DFT results

We ran r2SCAN on a Zn atom (bonded to 4 O; 3.97 Å from the defect) at an O vacancy holding one H (charge -1; as H on metal; the missing O was bonded to 2 In and 2 Zn; nearest metals Zn at 1.8 Å, In at 2.0 Å, Zn at 2.3 Å, In at 2.7 Å and In at 3.7 Å) in amorphous phase of In-Ga-Zn-O with 5:1:6 cation stoichiometry (remark: such values missed their lab check; a learned potential made the glass; it may ionize in a larger cell; metals trap two of the electrons, and in HSE06 such forms are almost never as stable as charge +1) and found that its QCC C_Q for Zn-67 is -22.5 MHz and its asymmetry parameter η of the electric field gradient tensor is 0.45.
When a Zn atom (with a share of the trapped electrons; neighbours O at 2.00, 2.00 and 2.40 Å; nearest metal In at 2.61 Å; 3.88 Å from the defect) at interstitial H (charge -1; as a hydroxyl; nearest metals Zn at 2.3 Å, Ga at 2.3 Å, In at 2.6 Å, In at 2.8 Å and In at 2.8 Å) in amorphous InGaZnO4 of low density (4.75 g/cm³) is calculated with r2SCAN (remark: such values missed their lab check; a learned potential made the glass; it may ionize in a larger cell; metals trap two of the electrons, and in HSE06 such forms are almost never as stable as charge +1; includes a lasting rearrangement of the glass), the QCC C_Q for Zn-67 is 29.2 MHz and the asymmetry parameter η of the electric field gradient tensor is 0.46.
When a Zn atom (bonded to 3 O at 1.84 to 1.92 Å) in amorphous Ga-Zn oxide (Ga:Zn = 1:5) (defect-free, quenched sample 2) is calculated with LAK on r²SCAN geometries (remark: such values missed their lab check; a learned potential made the glass), the QCC C_Q for Zn-67 is 52.7 MHz.
When a Zn atom (bonded to 4 O; to 5 O without the defect; 2.65 Å from the defect) at an O vacancy holding two H (charge +2; as one H on metal and a hydroxyl; the missing O was bonded to 2 In, 1 Ga and 1 Zn; nearest metals Ga at 1.7 Å, In at 2.2 Å, Zn at 2.6 Å, In at 2.7 Å and Ga at 3.7 Å) in amorphous In-Ga-Zn oxide (In:Ga:Zn = 1:3:2) is calculated with HSE06 on r²SCAN geometries (remark: such values missed their lab check; a learned potential made the glass), the QCC C_Q for Zn-67 is 27.3 MHz.